Computed values

Compound & System & Functional & Remark & Result \\
\hline
Si(100)-(2×1), with one Cl on each dimer atom & one impact of a neutral 5 eV Cl atom, incident along the normal, aimed at a point 0.1 Å from the highest Si atom, on a line that passes 0.75 Å from Cl 1.9 Å above the top and 0.10 Å from Si at the top, slab at 0 K, depths below the host's highest atom, negative above it & r2SCAN molecular dynamics & one trajectory, not a mean & distance from the projectile to its nearest atom (at 1.3 fs) 3.71 Å; distance from the projectile to its nearest atom (at 13.1 fs) 3.10 Å; distance from the projectile to its nearest atom (at 24.9 fs) 2.50 Å; distance from the projectile to its nearest atom (at 37.4 fs) 1.96 Å; distance from the projectile to its nearest atom (at 44.2 fs) 1.85 Å; distance from the projectile to its nearest atom (at 60 fs) 2.32 Å \\
amorphous SiO2 with 4.1 OH per nm² & reaction O-H* + HfCp(NMe2)3 → O-Hf(C5H5)(NMe2)2* + HNMe2 (HfCp(NMe2)3 = (cyclopentadienyl)tris(dimethylamido)hafnium) at a full inhibitor layer of (dimethylamino)trimethylsilane (bound by SiMe3(NMe2) + H* → SiC3H9* + C2H7N; 2.8 per nm²), 1.45 nm² cell, gas at 10 Pa & transition-state theory on ωB97M-V//r2SCAN+rVV10 & not checked against measurements; a spectator ligand has slipped on or left its metal; from a constrained structure, not a true saddle; one patch of a glass that a learned potential made; the slab has a lower form; with estimated vibrations & log10 of the reverse rate constant in s⁻¹ (250 °C) 10.2 \\
the gas-phase dissociation TaOCl⁺ → TaCl + O⁺ & - & ωB97M-V//ωB97X-D3(BJ) & not checked against measurements; a ground state's spin is unsure & dissociation energy at 0 K 13.52 eV \\
aqueous Si–N hydrolysis assisted by H3PO4 at the Si(NH2)-NH corner site of a Si4(NH)6 cage cluster model of silicon nitride with the remaining corners capped by H & 3 further explicit waters, etchant at 1 mol/L, associative path & LC-ωPBE-D3(BJ)/SMD//B3LYP-D4 & this method missed its lab check & Gibbs energy of the reactant complex relative to the separated reactants (25 °C) -15.8 kJ/mol; Gibbs energy of the first transition state relative to the separated reactants (Si-O forms, 25 °C) -0.6 kJ/mol; Gibbs energy of the intermediate relative to the separated reactants (adduct, 25 °C) -16.7 kJ/mol; Gibbs energy of the second transition state relative to the separated reactants (Si-N breaks and H transfer, 25 °C) -13.5 kJ/mol; Gibbs energy of the product complex relative to the separated reactants (25 °C) -116.0 kJ/mol \\